Al2NP (R3m), (11-20) face, slab thickness = 5.2 Å
functional: DFT (PBEsol)
remark: doubtful: it includes the strain energy of another functional's geometry
surface energy per unit area: 0.99 J/m^2

HfNbCrN3 (P3m1), (11-20) surface, 7.9 Å film
functional: DFT (PBE)
remark: doubtful
surface energy per unit area: 2.22 J/m^2

CoZnTe2 (P-3m1), (10-10) face, slab thickness = 7.3 Å
functional: DFT (PBEsol)
surface energy per unit area: 0.37 J/m^2

ordered In0.6Ga0.4As (Cm), (010) face, slab thickness = 4.2 Å
functional: PET-OMAD-S (machine-learned potential)
surface energy per unit area: 0.48 J/m^2

LiAlO2 (P41212), (001) surface, 9.4 Å film
functional: WC
remark: doubtful: it includes the strain energy of another functional's geometry
surface energy per unit area: 1.64 J/m^2

MgZnO2 (P4/mmm), (110) surface, 8.5 Å film
functional: PBE+D3
remark: doubtful: it includes the strain energy of another functional's geometry
surface energy per unit area: 1.26 J/m^2

InAl2P2As (P3m1), (11-20) surface, 10.0 Å film
functional: DFT (PBEsol)
surface energy per unit area: 0.79 J/m^2

ZrSi2 (Cmcm), (001) face, slab thickness = 5.5 Å
functional: DFT (PBE)
surface energy per unit area: 1.62 J/m^2

PdAu (P4/nmm), (100) face, slab thickness = 4.3 Å
functional: revPBE
remark: doubtful: it includes the strain energy of another functional's geometry
surface energy per unit area: 1.09 J/m^2

wulfenite (PbMoO4) (I41/a), (001) surface, 12.0 Å film
functional: WC
remark: doubtful: it includes the strain energy of another functional's geometry
surface energy per unit area: 0.25 J/m^2

half-Heusler TiPtGe (F-43m), (110) face, slab thickness = 6.3 Å
functional: DFT-LDA
remark: doubtful: it includes the strain energy of another functional's geometry
surface energy per unit area: 2.28 J/m^2

alpha-PbO2-type SnO2 (Pbcn), (001) surface, 7.9 Å film
functional: DFT (PBEsol)
surface energy per unit area: 1.59 J/m^2